| crystal | symmetry | system | functional | remark | result |
|---|---|---|---|---|---|
| amorphous InGaZnO4 (cooled at 3 K/ps) | - | Ga atom (with a share of the trapped electrons; neighbours O at 1.85, 1.90 and 1.90 Å; nearest metal Zn at 2.71 Å; 1.59 Å from the defect) at an O vacancy (charge 0; the missing O was bonded to 1 In, 1 Ga and 1 Zn; nearest metals Ga at 1.6 Å, Zn at 1.6 Å, In at 1.9 Å, Ga at 3.5 Å and Ga at 3.6 Å) | LAK ΔSCF on r2SCAN geometries | not checked against measurements; a learned potential made the glass | core-level Ga 2p binding-energy shift (relative to its element's mean in the defect-free film) -0.14 eV |
| amorphous GaZnO_x (Ga/Zn = 5/1) | - | Ga atom (neighbours O at 1.88, 1.90, 1.94 and 1.97 Å; H at 1.74 Å; nearest metal Ga at 2.93 Å; 1.74 Å from the defect) at an O vacancy holding two H (charge 0; as two H on metals; the missing O was bonded to 3 Ga; nearest metals Ga at 1.7 Å, Ga at 1.9 Å, Ga at 2.1 Å, Zn at 2.9 Å and Ga at 3.0 Å) | r2SCAN ΔSCF | not checked against measurements; a learned potential made the glass | core-level Ga 2p binding-energy shift (relative to its element's mean in the defect-free film) -0.02 eV |
| zinc blende gallium antimonide | F4̄3m | missing Sb atom, charge -1, atom: Ga with 3 Sb at 2.71 to 2.96 Å and 1 Ga at 2.84 Å, 2.1 Å from the defect | r2SCAN ΔSCF | such values missed their lab check, which had only other elements; metastable, as the same atoms form a lower defect; one k-point can split like atoms by about 0.3 eV; less sure, as charge may have moved towards the hole | core-level Ga 2p binding-energy shift (relative to the perfect crystal) -0.29 eV; final-state (screening) part of the Ga 2p shift (relative to the perfect crystal) -0.09 eV |
| In-Ga-Zn oxide (amorphous, 2:1:2 metal atomic ratio) | - | Ga atom (neighbours O at 1.81, 1.83 and 1.91 Å; H at 1.52 Å; nearest metal In at 3.01 Å; 1.52 Å from the defect) at an O vacancy with one H 3.5 Å away (charge -1; as H on metal; the missing O was bonded to 1 In, 1 Ga and 1 Zn; the metals nearest to the vacant site are Zn at 1.7 Å, In at 1.9 Å, In at 2.4 Å, Zn at 3.3 Å and In at 3.4 Å) | r2SCAN ΔSCF | not checked against measurements; a learned potential made the glass; it may ionize in a larger cell; metals trap two of the electrons, and in HSE06 such forms are almost never as stable as charge +1; without the cell's charged background, about 0.2 eV higher per unit of positive charge | core-level Ga 2p binding-energy shift (relative to its element's mean in the defect-free film) 0.10 eV |